DFT results

compound & symmetry & system & functional & remark & result \\
\hline
chromium silicide CrSi$_2$ & I4/mmm, No. 139 & neutral H interstitial (H$_{i}$), supercell of 27 atoms & PBEsol & - & average DOS within approximately ±0.4 eV of the Fermi level 0.185 states/eV per atom \\
strontium cobalt phosphide SrCo$_2$P$_2$ & I4/mmm, No. 139 & neutral Co monovacancy (VCo), supercell of 25 atoms & PBE & doubtful: the average over energy may be far from the value at the Fermi level itself, and can even change the other way & average DOS within approximately ±0.4 eV of the Fermi level 0.687 states/eV per atom \\
Cr$_2$Nb$_2$CN & P4mm, No. 99 & substitutional W impurity at the Nb site (WNb) (next to 4 C and 1 N), 1 of 8 replaced & LDA & - & average DOS within approximately ±0.4 eV of the Fermi level 0.445 states/eV per atom \\
TiCo6Si6 & P6/mmm & - & LDA (VWN) & - & average DOS within approximately ±0.4 eV of the Fermi level 0.657 states/eV per atom \\
barium titanium tantalum oxide Ba$_2$TiTaO$_6$ & P4/mmm, No. 123 & neutral Ba monovacancy (VBa), supercell of 30 atoms & PBE & - & average DOS within approximately ±0.4 eV of the Fermi level 0.144 states/eV per atom \\
ordered Rb$_{0.75}$Na$_{0.25}$ & Fm$\bar{3}$m, No. 225 & - & PBEsol & - & average DOS within approximately ±0.4 eV of the Fermi level 0.749 states/eV per atom; directionally averaged bare plasma frequency 3.098 eV; product of resistivity and electron mean free path, averaged over directions 31.07 10⁻¹⁶ Ω m² \\
intermetallic Ti$_2$CuAl & Pmmm, No. 47 & - & PBEsol & - & average DOS within approximately ±0.4 eV of the Fermi level 0.951 states/eV per atom \\
zirconium tantalum aluminum carbide ZrTaAlC & P$\bar{6}$m2, No. 187 & substitutional Hf impurity at the Zr site (HfZr), 25% Hf substitution & optB88-vdW & - & average DOS within approximately ±0.4 eV of the Fermi level 0.335 states/eV per atom \\
hafnium tungsten carbide Hf$_3$W$_3$C$_5$ & Cm, No. 8 & neutral W monovacancy (VW) (site 2 of 2), supercell of 33 atoms & r2SCAN+SOC & - & average DOS within approximately ±0.4 eV of the Fermi level 0.298 states/eV per atom \\
titanium platinum selenide TiPtSe$_4$ & P$\bar{3}$m1, No. 164 & neutral Se monovacancy (VSe) (site 1 of 4), supercell of 36 atoms & GFN1-xTB (tight binding) & - & average DOS within approximately ±0.4 eV of the Fermi level 0.755 states/eV per atom \\
lithium iron arsenide LiFeAs & P4/nmm, No. 129 & substitutional Sn impurity at the As site (SnAs), 1 of 8 replaced & PBE & - & average DOS within approximately ±0.4 eV of the Fermi level 0.635 states/eV per atom; spin polarisation near the Fermi level -11.88 %; net spin magnetic moment per cell 12.63 μB; maximum atom-resolved spin moment 1.680 μB \\
A7 Sb & - & substitutional Ge atom (GeSb), 1 of 32 replaced & r²SCAN & doubtful & average DOS within approximately ±0.4 eV of the Fermi level 0.150 states/eV per atom \\
α-Bi2Pd & C2/m & Sn substituting for Bi (3-fold site), 4.17% Sn & PBE & - & average DOS within approximately ±0.4 eV of the Fermi level 0.450 states/eV per atom \\
Sn$_3$Si$_2$Ge & I$\bar{4}$m2, No. 119 & - & PBEsol & - & average DOS within approximately ±0.4 eV of the Fermi level 0.121 states/eV per atom; enthalpy of mixing ΔH$_{mix}$ from the I$\bar{4}$m2 end members SnGe and SnSi 13.28 meV per atom \\
tin silicide SnSi$_2$ & Cm, No. 8 & substitutional P impurity at the Si site (PSi) (site 6 of 8), 4.17% P substitution & PBE & - & average DOS within approximately ±0.4 eV of the Fermi level 0.152 states/eV per atom \\
In$_2$S$_2$Se & Cc, No. 9 & substitutional Br impurity at the S site (BrS) (site 2 of 2), 12.5% Br substitution & PBEsol & doubtful & average DOS within approximately ±0.4 eV of the Fermi level 0.184 states/eV per atom \\
hafnium titanium vanadium hydride HfTiV$_4$H$_8$ & I$\bar{4}$, No. 82 & - & LDA & - & average DOS within approximately ±0.4 eV of the Fermi level 0.523 states/eV per atom \\
YIn3N4 & Pm-3m & C substituting for N (next to 6 In), 25% C & PW91 & - & average DOS within approximately ±0.4 eV of the Fermi level 0.375 states/eV per atom \\
ordered In$_{0.25}$Ga$_{0.25}$Al$_{0.5}$ & Pm, No. 6 & - & PBEsol & - & average DOS within approximately ±0.4 eV of the Fermi level 0.392 states/eV per atom \\
zirconium nitride ZrN & Cmcm, No. 63 & substitutional C impurity at the N site (CN), doped with 25% carbon and biaxially strained by -1.5% in the (11$\bar{2}$0) plane & PBEsol & - & average DOS within approximately ±0.4 eV of the Fermi level 0.261 states/eV per atom \\
hafnium tantalum carbide Hf$_2$Ta$_3$C$_5$ & C2/m, No. 12 & neutral C monovacancy (VC) (next to 3 Hf and 3 Ta), supercell of 30 atoms & PBEsol & - & average DOS within approximately ±0.4 eV of the Fermi level 0.272 states/eV per atom \\
lanthanum palladium arsenide LaPd$_2$As$_2$ & I4/mmm, No. 139 & - & r²SCAN & - & average DOS within approximately ±0.4 eV of the Fermi level 0.310 states/eV per atom \\
Sn$_2$CGe & Pmn2$_1$, No. 31 & substitutional N impurity at the C site (NC), 1 of 8 replaced & PBEsol & - & average DOS within approximately ±0.4 eV of the Fermi level 0.153 states/eV per atom \\
AlIn$_5$N$_2$Sb$_4$ & Pm, No. 6 & - & r²SCAN & - & average DOS within approximately ±0.4 eV of the Fermi level 0.146 states/eV per atom \\